With r²SCAN on HSE06 geometries, we obtain for S incorporated on the N sublattice adjacent to the B vacancy in boron nitride (F4̄3m, cubic) (charge -1, spin 1/2, about C3v symmetry, nucleus: B with 4 N at 1.55 to 1.57 Å, 6.09 Å from the atom with the most spin, mean of 3 alike) (remark: in a test radical the isotropic part was over 25% off the all-electron value) an isotropic hyperfine parameter a for ¹¹B of 1.34 MHz and a dipolar hyperfine coupling T of ¹¹B (A∥ = a_iso + 2T) of 0.37 MHz.